Within r²SCAN, the (21-32) hexagonal DyZn5 surface [P6/mmm, #191] is found to have a work function of 4.21 eV. TiV2O4 [Fd-3m] (temperature: 300) was studied in Boltzmann equation in PBEsol (remark: without scattering by spins), where its mean lattice thermal conductivity at 300 K by the Boltzmann equation in PBEsol equals 2.24 W/(m K), its lattice thermal conductivity in its worst direction at 300 K by the Boltzmann equation in PBEsol equals 2.24 W/(m K) and its ratio of the best direction's lattice thermal conductivity to the worst's at 300 K by the Boltzmann equation in PBEsol equals 1.00. tetragonal TcCo2In4 [P4/mmm, #123] was studied in r²SCAN, where its shear modulus equals 59 GPa and its Young's modulus equals 147 GPa. orthorhombic Ni3Sn2 [Pnma, #62] was studied in r²SCAN, where its shear modulus equals 68 GPa and its Young's modulus equals 178 GPa. bct Sn [I4/mmm] was studied in r²SCAN+rVV10, where its quadrupole splitting of ¹¹⁹Sn equals 0.22 mm/s. cubic AgCo4InSe8 [F-43m, #216] was studied in r²SCAN, where its magnetic moment equals 0.00 μB per atom. Within r²SCAN, Cu2Al2SeS3 [C2] is found to have a volume of 19.1 Å³ per atom. Within r²SCAN+rVV10, TlSe-type indium monotelluride is found to have a transmittance of daylight through a film 200 nm thick of 1 %, a plasmonic quality −ε1/ε2 at 555 nm of 0.00, a reflectance at 555 nm of 46 % and a contrast of the reflectance between polarisations at 555 nm of 4 points. tetragonal Ga4SnSb2Te [I-42m, #121] was studied in AMSET without the carriers' screening of phonons (r²SCAN's bands fitted to HSE06's, with spin-orbit coupling), where its mobility of holes at 600 K by AMSET equals 229 cm²/(V s), its peak power factor with holes at 600 K by AMSET equals 41.3 μW/(cm K²), its Seebeck coefficient with 10¹⁹ holes per cm³ at 600 K by AMSET equals 322 μV/K, its peak figure of merit with holes at 600 K for an assumed lattice equals 1.26, its mobility of holes at 600 K by AMSET along the second-best axis equals 220 cm²/(V s) and its rate at which polar phonons scatter holes in the pure crystal at 600 K equals 16.9 per ps. orthorhombic Bi3GeS6 [Cmc21, #36] was studied in r²SCAN+rVV10, where its density equals 5.92 g/cm³, its energy above competing phases equals 100 meV/atom, its cohesive energy equals 3.35 eV/atom and its states at Fermi level equals 0.42 per eV per atom. rhombohedral magnesium cyanamide [R-3m, #166] was studied in G₀W₀@r²SCAN, with spin-orbit coupling where it matters, averaged at 300 K, over all directions, where its mean electron mass by G0W0 equals 0.731 mₑ. Mg3ZnTe4 [I-42m] was studied in r²SCAN, where its lattice thermal conductivity along a at 300 K by the Boltzmann equation in r2SCAN equals 12.45 W/(m K), its lattice thermal conductivity along b at 300 K by the Boltzmann equation in r2SCAN equals 12.45 W/(m K), its lattice thermal conductivity along c at 300 K by the Boltzmann equation in r2SCAN equals 11.84 W/(m K), its free path beyond which half of the heat is carried at 300 K by the Boltzmann equation in r2SCAN equals 269.5 nm, its mean lattice thermal conductivity with one isotope of each element at 300 K by the Boltzmann equation in r2SCAN equals 12.68 W/(m K) and its share of the heat-carrying phonons' scattering that is by four-phonon collisions at 300 K by the Boltzmann equation in r2SCAN equals 17.1 %. Within HSE06, orthorhombic Ca2PO3N [Pnma, #62] is found to have a computed least direct gap of 5.48 eV. Within a fit to the RPA's screening (on r²SCAN's bands), tetragonal Y2Hf2O5Se2 [I4/mmm, #139] is found to have an inverse range of the screening of 1.32 Å⁻¹. Within r²SCAN, Na2ZnPtO4 [P2/c] is found to have a volume of 10.9 Å³ per atom. Experimentally, Mg2SiO4 (forsterite, Pnma) has a band gap of 8.7 eV (300 K, normal-incidence specular reflectance). Mg2SiO4 [Fd-3m] was studied in r²SCAN, where its computed least direct gap equals 5.96 eV. Ta13W3 [Amm2] was studied in r²SCAN+rVV10, where its ratio of the second-greatest to the greatest of the three principal plasma energies equals 0.97, its share of sunlight that a flat surface absorbs equals 34 %, its transmittance of daylight through a film 10 nm thick equals 32 %, its plasmonic quality −ε1/ε2 at 1064 nm equals 3.16, its reflectance at 1064 nm equals 91 % and its contrast of the reflectance between polarisations at 1064 nm equals 2 points. Ni4Nb2O9 [P-3c1] was studied in r²SCAN+U, where its shear modulus equals 71 GPa and its Young's modulus equals 188 GPa. the (11-20) hexagonal Pr3Co13B2 surface [P6/mmm, #191] was studied in r²SCAN, where its work function equals 3.82 eV. As measured, Te2SO7 (Pmn21) has a density of 4.61 g/cm³ (calculated from X-ray cell). Within r²SCAN+rVV10, orthorhombic Te2SO7 [Pmn21, #31] is found to have a density of 4.66 g/cm³, an energy above competing phases of -46 meV/atom and a cohesive energy of 4.04 eV/atom. 2H-silver nickelate [P63/mmc, #194] was studied in r²SCAN, from the optical spectrum, where its plasma energy of the free electrons equals 2.76 eV. Within r²SCAN, the (100) monoclinic FeCr2Se4 surface [C2/m, #12] is found to have a surface energy of 0.56 J/m². orthorhombic RbLiBeTe2 [Cmme, #67] was studied in HSE06, where its computed band gap equals 3.13 eV. Within r²SCAN+rVV10, hexagonal ordered W0.75Mo0.25Se2 [P-6m2, #187] is found to have a lattice thermal conductivity along a at 300 K by the Boltzmann equation in r2SCAN of 53.93 W/(m K), a lattice thermal conductivity along b at 300 K by the Boltzmann equation in r2SCAN of 53.93 W/(m K), a lattice thermal conductivity along c at 300 K by the Boltzmann equation in r2SCAN of 1.40 W/(m K), a free path beyond which half of the heat is carried at 300 K by the Boltzmann equation in r2SCAN of 141.2 nm, a mean lattice thermal conductivity with one isotope of each element at 300 K by the Boltzmann equation in r2SCAN of 39.53 W/(m K) and a share of the heat-carrying phonons' scattering that is by four-phonon collisions at 300 K by the Boltzmann equation in r2SCAN of 2.1 %. orthorhombic InMoO4 [Cmmm, #65] was studied in r²SCAN+U, where its formation energy equals -1.96 eV per atom. monoclinic Cu2CdSnTe3S [Cm, #8] was studied in r²SCAN, where its shear modulus equals 22 GPa and its Young's modulus equals 57 GPa. Within r²SCAN, orthorhombic Sr4Ag3Mn2O4S4 [Ibam, #72] is found to have a volume of 17.7 Å³ per atom. tetragonal MgHg2CdTe4 [I-42m, #121] was studied in r²SCAN, where its magnetic moment equals 0.00 μB per atom. the (310) cubic Sn3Te4 surface [Pm-3m, #221] was studied in r²SCAN+rVV10 (remark: perhaps lowered by a distortion), where its surface energy equals 0.24 J/m². monoclinic Cu2CdGeTe2S2 [C2, #5] was studied in r²SCAN with spin-orbit coupling, where its band gap by r2SCAN with spin-orbit coupling equals 0.41 eV. Within r²SCAN0, rhombohedral Ba2LuBiO6 [R-3, #148] is found to have a magnetic moment of 0.00 μB per atom. Within r²SCAN, orthorhombic MgAgAs [Pnma, #62] is found to have a magnetic moment of 0.00 μB per atom.